Relaxed structures from a DFT study of these cases:
- a Ga dangling bond (backed by three N) with added Cl near the interface of Si3N4 on the polar faces of Al0.25Ga0.75N
- a Ga dangling bond (backed by three N) near the interface of Si3N4 on the polar faces of Al0.25Ga0.75N

They can include metastable forms and reference structures, such as a clean host or a free molecule. Learned potentials proposed many of the starting structures, and made any amorphous part.

A periodic cell (Al20ClGa55H20N146Si50), relaxed in r2SCAN:
292
Lattice="11.4786 0 0 -0.4415 11.4701 0 -0.3003 -0.2072 23.7841" pbc="T T T"
H 7.256 10.325 0.012
N 10.195 1.206 0.472
N 0.039 6.636 0.539
N 9.174 4.412 0.68
N 6.99 1.986 0.778
N 3.83 2.72 0.836
N 0.747 3.527 0.839
N 6.092 5.034 0.768
N 2.125 8.902 0.826
N 10.561 9.685 0.805
N 4.303 11.084 0.777
N 1.635 0.421 0.938
N 3.101 5.81 0.935
N 8.302 7.374 0.91
N 5.242 8.047 0.896
N 7.465 10.427 0.995
Ga 8.741 2.504 1.234
Al 0.403 1.683 1.346
Ga 10.138 7.862 1.319
Al 9.247 10.971 1.296
Ga 6.535 0.283 1.415
Ga 3.358 0.898 1.428
Ga 5.687 3.195 1.388
Ga 2.578 4.103 1.447
Ga 10.949 4.879 1.394
Ga 7.836 5.577 1.44
Al 4.763 6.274 1.438
Ga 1.79 7.053 1.36
Al 0.838 10.191 1.396
Ga 6.986 8.636 1.527
Ga 3.901 9.333 1.482
N 8.791 2.521 3.24
N 9.227 10.94 3.213
N 0.356 1.758 3.261
N 5.662 3.326 3.347
N 10.963 4.851 3.304
N 10.101 7.845 3.278
N 0.859 10.078 3.308
N 6.528 0.209 3.361
N 3.49 0.958 3.375
N 2.576 4.061 3.395
N 7.826 5.551 3.361
N 4.824 6.333 3.358
N 1.734 7.114 3.356
N 6.948 8.615 3.435
N 3.897 9.322 3.408
Ga 1.682 0.447 3.901
Ga 10.094 1.244 3.924
Ga 6.999 2.018 3.912
Ga 0.802 3.524 3.948
Ga 9.201 4.29 3.942
Al 3.042 5.835 3.908
Ga 10.543 9.651 3.91
Ga 3.902 2.758 3.973
Al 6.088 5.062 3.959
Ga -0.033 6.614 3.979
Ga 8.332 7.346 3.965
Al 5.218 8.08 3.998
Al 2.136 8.856 3.975
Ga 7.457 10.435 3.95
Ga 4.344 11.145 4.017
N 6.109 5.05 5.843
N 3 5.851 5.832
N 1.691 0.461 5.877
N 10.091 1.228 5.874
N 6.992 1.962 5.88
N 3.897 2.756 5.918
N 0.771 3.551 5.899
N 9.252 4.304 5.891
N -0.03 6.562 5.931
N 8.336 7.362 5.901
N 5.196 8.128 5.875
N 2.164 8.849 5.874
N 10.531 9.651 5.859
N 7.427 10.454 5.901
N 4.372 11.129 5.973
Al 6.559 0.217 6.502
Ga 3.454 0.966 6.535
Ga 0.376 1.747 6.525
Ga 8.762 2.503 6.5
Ga 5.679 3.265 6.506
Ga 2.564 4.061 6.495
Al 10.982 4.807 6.511
Ga 7.875 5.561 6.487
Ga 4.775 6.321 6.505
Al 1.721 7.097 6.48
Ga 10.113 7.875 6.521
Ga 6.978 8.645 6.492
Al 3.893 9.358 6.495
Ga 0.827 10.136 6.514
Ga 9.212 10.917 6.527
N 6.559 0.221 8.401
N 8.757 2.506 8.442
N 10.993 4.793 8.408
N 7.83 5.557 8.423
N 1.727 7.097 8.371
N 6.946 8.628 8.437
N 3.921 9.312 8.382
N 3.425 1.002 8.515
N 0.402 1.713 8.488
N 5.648 3.293 8.458
N 2.604 4.021 8.451
N 4.829 6.313 8.465
N 10.106 7.91 8.463
N 0.838 10.172 8.477
N 9.216 10.915 8.479
Al 3.912 2.794 9.032
Ga 9.202 4.314 9.023
Al 6.113 5.036 9.042
Ga -0.038 6.604 9.021
Ga 8.316 7.361 9.009
Al 5.225 8.085 9.019
Ga 4.346 11.109 8.984
Al 1.677 0.44 9.076
Ga 10.082 1.238 9.097
Ga 6.983 2.002 9.081
Ga 0.844 3.519 9.117
Ga 3.021 5.819 9.085
Ga 2.152 8.859 9.098
Ga 7.436 10.408 9.075
Ga 10.557 9.689 9.18
N 3.92 2.803 10.924
N 9.198 4.314 10.946
N 6.131 5.004 10.936
N -0.013 6.643 10.943
N 8.344 7.383 10.917
N 5.212 8.087 10.906
N 4.303 11.027 10.924
N 1.644 0.427 10.978
N 10.068 1.297 11.041
N 2.967 5.84 11.034
N 7.435 10.413 11.036
N 7.04 1.983 11.054
N 0.827 3.489 11.121
N 2.18 8.813 11.07
N 10.556 9.753 11.2
Ga 3.466 0.953 11.278
Ga 10.973 4.865 11.524
Ga 6.474 0.17 11.592
Al 0.358 1.694 11.624
Al 8.79 2.58 11.578
Ga 5.678 3.235 11.636
Ga 7.863 5.622 11.58
Ga 4.787 6.274 11.558
Ga 10.098 7.899 11.602
Ga 6.985 8.599 11.56
Al 3.931 9.268 11.594
Al 1.672 7.072 11.675
Ga 2.609 4.056 11.791
Ga 9.131 11.028 11.759
Ga 0.935 10.116 11.863
H 0.281 1.441 13.201
N 6.102 -0.006 13.421
N 8.956 2.945 13.384
N 10.798 5.204 13.449
N 6.978 8.29 13.448
Cl 3.436 1.144 13.454
N 8.075 5.772 13.494
N 5.005 6.129 13.456
N 1.395 7.153 13.545
N 9.989 7.819 13.494
N 4.045 8.715 13.549
N 5.598 3.176 13.726
N 2.961 4.289 13.671
N 9.024 0.001 13.806
N 1.516 9.825 13.832
H -0.013 4.535 13.873
Si 9.152 4.569 13.93
H 4.251 9.651 13.941
H 6.565 3.434 13.95
Si 8.391 7.419 14.007
Si 5.481 7.639 14.043
Si -0.214 6.846 14.117
Si 4.565 4.672 14.22
H 0.458 2.635 14.312
Si 2.368 8.357 14.32
Si 5.566 1.334 14.444
H 9.321 10.977 14.361
Si 6.956 11.19 14.495
Si 8.83 1.727 14.572
N 0.553 3.392 14.999
N 7.248 1.39 15.138
Si 2.177 3.902 15.135
Si 0.864 10.608 15.138
N 1.492 0.803 15.473
N 9.208 4.329 15.598
N 10.64 10.647 15.567
N 8.46 7.858 15.716
N 10.083 1.842 15.785
N 3.349 2.75 15.775
N 5.684 7.669 15.755
N 6.593 10.188 15.806
N 4.676 0.473 15.851
N -0.387 6.797 15.872
Si 10.617 3.461 16.027
N 4.705 4.844 15.957
N 2.807 8.059 16.006
Si -0.132 0.803 16.185
Si 3.014 1.18 16.21
H 9.044 5.121 16.205
N 1.945 5.26 16.256
Si 7.034 8.596 16.302
Si 9.799 7.587 16.754
Si 4.368 7.936 16.753
N 1.266 10.005 16.77
Si 5.274 10.869 16.811
H 6.415 2.074 16.933
Si 4.542 3.359 16.868
Si 0.494 5.757 17.012
Si 3.437 5.403 17.064
Si -0.378 10.192 17.18
N 4.246 9.573 17.409
N 11.07 4.209 17.473
Si 2.506 9.167 17.465
N 5.711 2.389 17.608
H 6.804 6.045 17.697
N 2.587 1.355 17.849
N 10.284 8.911 17.814
N -0.159 0.307 17.901
N 9.394 6.432 17.945
N 4.048 6.711 17.959
N 7.081 8.768 18.017
N 6.869 0.127 18.055
N 3.496 4.026 18.086
H 1.998 0.638 18.244
N 0.601 6.75 18.45
H 8.756 2.134 18.492
Si 7.923 5.991 18.652
Si 2.665 2.754 18.82
Si 7.374 10.357 18.752
Si 10.058 3.884 18.915
Si 5.931 1.284 19.024
N 9.636 2.203 18.998
N 8.35 4.428 19.201
Si 10.561 6.513 19.229
N 2.103 8.851 19.204
Si 10.349 0.681 19.306
N 8.972 10.664 19.393
Si 10.105 9.293 19.517
Si 6.494 8.123 19.579
Si 4.267 6.281 19.681
N 4.977 -0.048 19.819
N 1.279 3.034 19.835
Si 1.6 7.272 19.804
N 10.921 4.981 19.939
N 3.788 2.325 20.02
N 5.424 4.911 20.032
N 2.558 5.864 20.14
N 7.495 6.862 20.106
N 4.888 7.924 20.137
N 9.898 7.766 20.184
N 6.631 9.751 20.183
N 6.394 2.483 20.25
Si 7.106 4.051 20.301
N 2.136 0.32 20.388
Si 1.714 10.066 20.449
Si 1.115 4.66 20.477
N -0.032 9.887 20.471
Si 4.892 3.381 20.628
Si 3.77 0.754 20.659
Si 4.779 9.741 20.664
Si 1.122 1.6 20.921
N 10.982 0.936 21.016
H -0.391 10.701 20.986
Si 8.689 7.372 21.329
N 0.703 7.374 21.427
H 0.163 8.239 21.386
N 3.138 9.88 21.54
Si 7.259 10.096 21.777
N 8.362 0.287 22.019
N 7.347 4.33 22.04
N 0.769 4.835 22.191
N 9.543 6.033 22.223
N 8.204 8.748 22.182
N 4.071 0.948 22.339
N 4.509 3.66 22.284
N 5.53 10.153 22.27
H 7.556 0.831 22.35
Si 9.801 1.261 22.379
N 1.664 2.303 22.404
N 10.104 3.041 22.381
H 5.476 6.155 22.4
Si -0.167 6.248 22.504
Si 8.956 4.41 22.69
Si 5.766 4.763 22.799
Si 4.048 10.834 22.813
Si 3.421 2.421 22.898
Si 0.365 3.356 22.9
H 1.903 8.674 23.588
H 10.206 9.451 23.564
H 7.945 7.325 23.683
H 4.971 7.899 23.659

A periodic cell (Al20ClGa55H20N146Si50, charge +1, net moment 1 μB), relaxed in r2SCAN:
292
Lattice="11.4786 0 0 -0.4415 11.4701 0 -0.3003 -0.2072 23.7841" pbc="T T T"
H 7.256 10.319 0.017
N 10.199 1.203 0.473
N 0.044 6.633 0.54
N 9.177 4.409 0.682
N 6.992 1.983 0.777
N 3.834 2.718 0.839
N 0.751 3.524 0.841
N 6.094 5.031 0.772
N 2.129 8.9 0.83
N 10.565 9.682 0.808
N 4.305 11.085 0.779
N 1.638 0.419 0.937
N 3.104 5.806 0.936
N 8.306 7.371 0.914
N 5.245 8.044 0.901
N 7.467 10.424 0.999
Ga 8.742 2.501 1.239
Ga 10.141 7.86 1.324
Al 9.25 10.967 1.3
Ga 6.539 0.281 1.42
Ga 3.36 0.896 1.435
Al 0.407 1.68 1.351
Ga 5.691 3.191 1.395
Ga 10.953 4.875 1.399
Ga 7.84 5.575 1.445
Al 4.765 6.273 1.444
Ga 1.795 7.051 1.365
Al 0.842 10.189 1.399
Ga 2.581 4.101 1.454
Ga 6.989 8.632 1.533
Ga 3.904 9.331 1.486
N 8.793 2.517 3.243
N 9.229 10.936 3.217
N 0.36 1.754 3.265
N 10.966 4.847 3.308
N 10.105 7.84 3.283
N 0.863 10.075 3.312
N 6.53 0.206 3.366
N 3.493 0.954 3.381
N 5.665 3.321 3.353
N 2.579 4.057 3.4
N 7.829 5.547 3.365
N 4.827 6.329 3.363
N 1.738 7.11 3.36
N 6.951 8.611 3.441
N 3.901 9.319 3.412
Ga 1.685 0.443 3.905
Ga 10.097 1.239 3.925
Ga 7.003 2.014 3.917
Ga 9.205 4.286 3.945
Al 3.045 5.831 3.913
Ga 10.547 9.647 3.912
Ga 3.905 2.754 3.978
Ga 0.805 3.52 3.951
Al 6.09 5.059 3.964
Ga -0.03 6.61 3.982
Ga 8.336 7.342 3.968
Al 5.221 8.076 4.001
Al 2.139 8.852 3.979
Ga 7.46 10.431 3.953
Ga 4.347 11.141 4.021
N 6.111 5.045 5.849
N 3.003 5.845 5.84
N 1.694 0.456 5.884
N 10.094 1.223 5.878
N 6.995 1.957 5.886
N 3.899 2.75 5.926
N 0.775 3.546 5.905
N 9.255 4.298 5.896
N -0.027 6.556 5.936
N 8.339 7.357 5.905
N 5.198 8.122 5.881
N 2.167 8.844 5.88
N 10.534 9.645 5.863
N 7.429 10.449 5.906
N 4.374 11.124 5.979
Al 6.561 0.211 6.503
Ga 3.457 0.96 6.536
Ga 0.379 1.741 6.525
Ga 8.766 2.498 6.5
Ga 5.683 3.26 6.507
Ga 2.567 4.055 6.497
Al 10.984 4.801 6.512
Ga 7.878 5.556 6.488
Ga 4.777 6.316 6.507
Al 1.724 7.091 6.482
Ga 10.115 7.87 6.52
Ga 6.981 8.64 6.491
Al 3.895 9.352 6.497
Ga 0.83 10.13 6.514
Ga 9.215 10.912 6.526
N 6.561 0.214 8.406
N 8.761 2.5 8.446
N 10.995 4.787 8.413
N 7.832 5.551 8.428
N 1.731 7.088 8.378
N 6.948 8.621 8.44
N 3.924 9.306 8.387
N 3.428 0.994 8.525
N 0.405 1.706 8.494
N 5.651 3.286 8.466
N 2.607 4.013 8.46
N 4.83 6.306 8.474
N 10.108 7.903 8.465
N 0.841 10.165 8.482
N 9.22 10.909 8.481
Al 3.915 2.785 9.028
Ga 9.203 4.308 9.02
Al 6.117 5.03 9.04
Ga -0.036 6.598 9.019
Ga 8.319 7.355 9.005
Al 5.228 8.079 9.017
Ga 4.35 11.101 8.982
Al 1.678 0.433 9.076
Ga 10.085 1.231 9.095
Ga 6.989 1.994 9.075
Ga 0.843 3.512 9.111
Ga 3.024 5.81 9.083
Ga 2.154 8.852 9.094
Ga 7.44 10.401 9.069
Ga 10.559 9.681 9.173
N 3.926 2.791 10.932
N 9.2 4.307 10.947
N 6.134 4.999 10.942
N -0.012 6.636 10.946
N 8.346 7.376 10.918
N 5.214 8.078 10.911
N 4.305 11.019 10.931
N 1.646 0.42 10.986
N 10.072 1.29 11.045
N 7.439 10.405 11.035
N 7.044 1.974 11.056
N 0.831 3.483 11.129
N 2.971 5.825 11.051
N 2.182 8.802 11.073
N 10.559 9.745 11.198
Ga 3.467 0.938 11.271
Ga 10.971 4.861 11.519
Ga 6.481 0.159 11.585
Al 0.359 1.688 11.627
Al 8.795 2.573 11.575
Ga 5.689 3.228 11.619
Ga 7.87 5.618 11.575
Ga 4.793 6.269 11.552
Ga 10.099 7.893 11.597
Ga 6.989 8.593 11.555
Al 3.931 9.258 11.589
Al 1.671 7.065 11.674
Ga 9.137 11.019 11.749
Ga 2.616 4.035 11.759
Ga 0.933 10.105 11.852
H 0.29 1.46 13.21
N 6.117 -0.016 13.418
N 8.952 2.941 13.385
N 10.787 5.203 13.447
N 6.976 8.287 13.447
Cl 3.447 1.162 13.465
N 8.064 5.769 13.497
N 4.993 6.125 13.464
N 9.988 7.815 13.493
N 1.404 7.126 13.555
N 4.044 8.707 13.552
N 5.618 3.17 13.747
N 2.999 4.251 13.709
N 9.037 -0.008 13.804
N 1.514 9.807 13.833
H 6.594 3.42 13.947
H -0.029 4.532 13.864
Si 9.144 4.566 13.931
H 4.249 9.644 13.938
Si 8.39 7.416 14.009
Si 5.481 7.645 14.046
Si -0.22 6.84 14.118
Si 4.624 4.664 14.242
H 0.465 2.652 14.309
Si 2.371 8.346 14.325
Si 5.607 1.324 14.434
H 9.336 10.969 14.357
Si 6.973 11.173 14.491
Si 8.844 1.716 14.565
N 0.545 3.409 15.001
N 7.265 1.377 15.14
Si 0.863 10.596 15.136
Si 2.138 3.951 15.171
N 1.501 0.797 15.467
N 9.197 4.328 15.601
N 10.643 10.648 15.569
N 8.461 7.857 15.717
N 4.691 0.503 15.845
N 10.092 1.844 15.782
N 3.304 2.795 15.812
N 5.686 7.665 15.757
N 6.595 10.184 15.807
N -0.388 6.8 15.873
Si 10.605 3.467 16.034
N 4.733 4.843 15.971
N 2.812 8.053 16.012
Si -0.13 0.801 16.183
Si 3.028 1.165 16.179
H 9.031 5.123 16.205
N 1.949 5.29 16.27
Si 7.037 8.593 16.308
Si 9.798 7.589 16.759
Si 4.374 7.948 16.756
N 1.269 10.003 16.765
Si 5.289 10.878 16.816
H 6.438 2.076 16.94
Si 4.581 3.379 16.892
Si 0.483 5.771 17.024
Si 3.447 5.423 17.072
Si -0.373 10.192 17.184
N 4.245 9.589 17.395
N 11.075 4.215 17.473
Si 2.507 9.17 17.47
N 5.723 2.384 17.608
H 6.813 6.046 17.697
N 2.592 1.366 17.823
N 10.285 8.914 17.815
N -0.139 0.313 17.902
N 9.399 6.434 17.95
N 4.065 6.72 17.964
N 7.082 8.769 18.021
N 6.875 0.131 18.057
H 1.88 0.711 18.129
N 3.497 4.022 18.069
H 8.755 2.136 18.507
N 0.601 6.758 18.455
Si 7.928 5.992 18.656
Si 2.671 2.748 18.827
Si 7.38 10.358 18.756
Si 10.062 3.887 18.919
Si 5.938 1.278 19.041
N 9.647 2.205 18.991
N 8.356 4.427 19.2
Si 10.563 6.516 19.24
N 2.11 8.852 19.202
Si 10.357 0.684 19.312
N 8.979 10.669 19.387
Si 10.109 9.295 19.521
Si 6.502 8.125 19.588
Si 4.277 6.289 19.694
N 4.986 -0.052 19.819
N 1.292 3.034 19.833
Si 1.604 7.274 19.809
N 10.929 4.98 19.939
N 3.818 2.316 19.993
N 5.423 4.906 20.017
N 2.565 5.863 20.129
N 7.498 6.859 20.11
N 4.894 7.928 20.142
N 9.898 7.77 20.189
N 6.639 9.754 20.187
N 6.407 2.483 20.252
Si 7.119 4.051 20.307
N 2.143 0.328 20.365
Si 1.72 10.072 20.443
Si 1.12 4.66 20.483
N -0.024 9.889 20.468
Si 4.903 3.377 20.633
Si 3.776 0.749 20.657
Si 4.785 9.742 20.671
Si 1.127 1.597 20.923
N 10.989 0.936 21.015
H -0.384 10.7 20.988
Si 8.693 7.372 21.338
N 0.709 7.371 21.424
H 0.173 8.239 21.387
N 3.14 9.89 21.534
Si 7.263 10.098 21.785
N 8.366 0.288 22.019
N 7.35 4.332 22.041
N 0.776 4.834 22.191
N 9.549 6.031 22.223
N 8.205 8.748 22.185
N 4.074 0.952 22.334
N 4.51 3.658 22.281
N 5.531 10.156 22.271
H 7.563 0.831 22.361
Si 9.805 1.261 22.388
N 1.67 2.303 22.401
N 10.109 3.041 22.38
H 5.473 6.148 22.396
Si -0.162 6.246 22.511
Si 8.96 4.408 22.695
Si 5.768 4.761 22.808
Si 4.051 10.838 22.818
Si 3.424 2.42 22.905
Si 0.37 3.354 22.904
H 1.906 8.671 23.593
H 10.211 9.448 23.568
H 7.946 7.321 23.688
H 4.974 7.895 23.664

A periodic cell (Al20ClGa55H20N146Si50, charge +2), relaxed in r2SCAN:
292
Lattice="11.4786 0 0 -0.4415 11.4701 0 -0.3003 -0.2072 23.7841" pbc="T T T"
H 7.245 10.323 0.015
N 10.197 1.205 0.469
N 0.039 6.637 0.538
N 9.173 4.41 0.679
N 6.988 1.985 0.778
N 3.832 2.721 0.836
N 0.746 3.528 0.84
N 6.09 5.033 0.766
N 2.126 8.904 0.823
N 10.561 9.685 0.802
N 4.301 11.087 0.779
N 8.301 7.373 0.91
N 5.241 8.048 0.894
N 1.637 0.427 0.956
N 3.094 5.808 0.959
N 7.463 10.427 0.995
Ga 8.74 2.505 1.242
Ga 10.132 7.865 1.325
Al 9.245 10.969 1.299
Ga 6.538 0.281 1.425
Ga 3.371 0.901 1.442
Al 0.392 1.691 1.355
Ga 5.689 3.196 1.397
Ga 10.946 4.88 1.401
Ga 7.838 5.578 1.444
Al 4.776 6.28 1.442
Ga 1.777 7.064 1.371
Al 0.834 10.182 1.4
Ga 2.57 4.087 1.458
Ga 6.986 8.635 1.533
Ga 3.902 9.333 1.487
N 8.791 2.519 3.24
N 9.226 10.939 3.213
N 0.358 1.756 3.262
N 5.662 3.324 3.349
N 10.963 4.85 3.306
N 10.102 7.845 3.279
N 0.86 10.081 3.306
N 6.527 0.21 3.365
N 3.488 0.958 3.38
N 2.577 4.064 3.397
N 7.825 5.551 3.361
N 4.82 6.331 3.356
N 1.736 7.114 3.355
N 6.948 8.614 3.438
N 3.898 9.323 3.409
Ga 1.682 0.447 3.915
Ga 10.092 1.24 3.927
Ga 7.001 2.017 3.921
Ga 9.2 4.29 3.946
Al 3.042 5.836 3.922
Ga 10.541 9.651 3.913
Ga 3.905 2.759 3.981
Ga 0.8 3.524 3.954
Al 6.089 5.062 3.963
Ga -0.036 6.613 3.984
Ga 8.332 7.346 3.969
Al 5.218 8.081 4.002
Al 2.138 8.859 3.98
Ga 7.457 10.433 3.955
Ga 4.346 11.144 4.024
N 6.108 5.05 5.846
N 3 5.85 5.84
N 1.692 0.461 5.885
N 10.092 1.228 5.875
N 6.993 1.962 5.885
N 3.896 2.755 5.923
N 0.773 3.551 5.902
N 9.253 4.303 5.894
N -0.029 6.562 5.933
N 8.337 7.361 5.903
N 5.195 8.127 5.879
N 2.164 8.848 5.876
N 10.532 9.651 5.861
N 7.427 10.453 5.904
N 4.371 11.129 5.977
Al 6.559 0.216 6.504
Ga 3.455 0.965 6.54
Ga 0.375 1.746 6.528
Ga 8.764 2.503 6.502
Ga 5.681 3.265 6.509
Ga 2.564 4.06 6.501
Al 10.981 4.806 6.512
Ga 7.875 5.561 6.488
Ga 4.776 6.321 6.509
Al 1.721 7.097 6.484
Ga 10.112 7.875 6.52
Ga 6.979 8.644 6.492
Al 3.893 9.357 6.498
Ga 0.827 10.134 6.516
Ga 9.213 10.917 6.526
N 6.558 0.219 8.406
N 8.759 2.505 8.445
N 10.994 4.792 8.412
N 7.831 5.556 8.427
N 1.728 7.095 8.377
N 6.947 8.626 8.439
N 3.922 9.311 8.387
N 3.426 1.001 8.525
N 0.403 1.713 8.493
N 5.649 3.291 8.465
N 2.605 4.019 8.46
N 4.829 6.312 8.472
N 10.106 7.908 8.464
N 0.839 10.171 8.482
N 9.218 10.916 8.48
Al 3.913 2.792 9.031
Ga 9.202 4.313 9.019
Al 6.115 5.036 9.038
Ga -0.038 6.603 9.018
Ga 8.317 7.361 9.004
Al 5.227 8.085 9.017
Ga 4.348 11.107 8.982
Al 1.676 0.44 9.076
Ga 10.084 1.237 9.095
Ga 6.987 1.999 9.075
Ga 0.843 3.518 9.113
Ga 3.023 5.818 9.082
Ga 2.152 8.858 9.092
Ga 7.438 10.406 9.068
Ga 10.556 9.687 9.17
N 3.922 2.799 10.934
N 9.2 4.313 10.948
N 6.134 5.004 10.94
N -0.013 6.642 10.946
N 8.345 7.383 10.918
N 5.214 8.085 10.911
N 4.302 11.026 10.931
N 1.645 0.428 10.986
N 10.072 1.297 11.046
N 2.972 5.836 11.046
N 7.437 10.411 11.035
N 7.043 1.979 11.056
N 0.831 3.49 11.13
N 2.18 8.809 11.072
N 10.556 9.75 11.198
Ga 3.465 0.947 11.272
Ga 10.972 4.865 11.516
Ga 4.794 6.274 11.547
Ga 6.478 0.166 11.581
Al 0.358 1.696 11.627
Al 8.793 2.579 11.574
Ga 5.687 3.234 11.616
Ga 7.869 5.622 11.568
Ga 10.098 7.898 11.592
Ga 6.988 8.6 11.553
Al 3.93 9.265 11.583
Al 1.672 7.071 11.666
Ga 9.135 11.026 11.744
Ga 2.614 4.05 11.766
Ga 0.931 10.114 11.84
H 0.289 1.458 13.213
N 6.11 -0.007 13.418
N 8.949 2.947 13.386
N 10.791 5.206 13.447
N 6.976 8.296 13.45
Cl 3.443 1.167 13.47
N 8.069 5.777 13.494
N 5.009 6.125 13.462
N 9.988 7.813 13.492
N 1.403 7.138 13.551
N 4.045 8.71 13.551
N 5.615 3.174 13.742
N 2.989 4.283 13.697
N 9.03 0 13.805
N 1.512 9.811 13.833
H 6.589 3.425 13.945
H -0.024 4.533 13.862
Si 9.148 4.569 13.93
H 4.251 9.649 13.935
Si 8.388 7.424 14.009
Si 5.483 7.649 14.043
Si -0.218 6.839 14.117
Si 4.612 4.665 14.235
H 0.464 2.65 14.31
Si 2.372 8.353 14.315
Si 5.596 1.339 14.427
H 9.328 10.974 14.354
Si 6.967 11.182 14.488
Si 8.839 1.722 14.564
N 0.55 3.404 15.004
N 7.257 1.383 15.139
Si 0.857 10.595 15.136
Si 2.152 3.94 15.157
N 1.497 0.794 15.474
N 9.203 4.335 15.601
N 10.637 10.648 15.569
N 8.462 7.861 15.718
N 4.691 0.504 15.85
N 10.086 1.847 15.785
N 3.317 2.783 15.801
N 5.686 7.667 15.757
N 6.592 10.187 15.805
N -0.383 6.802 15.875
Si 10.609 3.467 16.032
N 4.727 4.843 15.971
N 2.813 8.055 16.01
Si -0.138 0.802 16.184
Si 3.022 1.176 16.185
H 9.035 5.129 16.204
N 1.952 5.284 16.27
Si 7.037 8.596 16.305
Si 9.8 7.589 16.758
Si 4.375 7.939 16.756
N 1.263 10 16.766
Si 5.292 10.883 16.811
H 6.428 2.074 16.945
Si 4.559 3.372 16.883
Si 0.485 5.766 17.021
Si 3.448 5.417 17.075
Si -0.381 10.193 17.183
N 4.234 9.59 17.383
N 11.075 4.214 17.475
Si 2.498 9.168 17.473
N 5.695 2.36 17.604
H 6.812 6.045 17.695
N 2.577 1.363 17.828
N 10.284 8.912 17.818
N -0.147 0.311 17.903
N 9.4 6.436 17.951
N 4.059 6.721 17.965
N 7.075 8.77 18.02
N 6.868 0.126 18.06
H 1.878 0.701 18.145
N 3.497 4.027 18.082
H 8.755 2.135 18.506
N 0.602 6.754 18.459
Si 7.928 5.99 18.652
Si 2.668 2.75 18.825
Si 7.377 10.357 18.759
Si 10.062 3.884 18.917
Si 5.925 1.27 19.042
N 9.644 2.205 18.996
N 8.359 4.428 19.201
Si 10.563 6.517 19.24
N 2.109 8.85 19.203
Si 10.353 0.683 19.312
N 8.975 10.668 19.39
Si 10.105 9.298 19.519
Si 6.501 8.126 19.585
Si 4.276 6.286 19.692
N 4.982 -0.063 19.823
N 1.297 3.034 19.843
Si 1.605 7.272 19.81
N 10.936 4.981 19.939
N 3.823 2.308 19.984
N 5.427 4.907 20.015
N 2.566 5.864 20.137
N 7.502 6.862 20.108
N 4.893 7.926 20.141
N 6.406 2.483 20.241
N 9.895 7.77 20.191
N 6.638 9.751 20.19
Si 7.121 4.049 20.305
N 2.141 0.324 20.368
Si 1.717 10.069 20.447
Si 1.129 4.66 20.486
N -0.027 9.885 20.471
Si 4.899 3.379 20.624
Si 3.773 0.746 20.657
Si 4.783 9.735 20.677
Si 1.122 1.594 20.924
N 10.986 0.931 21.017
H -0.39 10.695 20.993
Si 8.69 7.371 21.343
N 0.7 7.371 21.42
H 0.17 8.243 21.39
N 3.135 9.882 21.539
Si 7.261 10.098 21.787
N 8.362 0.289 22.019
N 7.348 4.328 22.038
N 0.778 4.834 22.195
N 9.548 6.027 22.218
N 8.204 8.747 22.187
N 4.072 0.949 22.334
N 4.505 3.658 22.274
N 5.528 10.152 22.273
H 7.559 0.83 22.363
Si 9.801 1.26 22.387
N 1.664 2.294 22.408
N 10.108 3.041 22.376
H 5.471 6.147 22.389
Si -0.166 6.245 22.512
Si 8.957 4.405 22.694
Si 5.767 4.76 22.802
Si 4.049 10.836 22.82
Si 3.424 2.418 22.903
Si 0.364 3.353 22.903
H 1.905 8.673 23.586
H 10.204 9.449 23.562
H 7.939 7.325 23.684
H 4.973 7.903 23.657
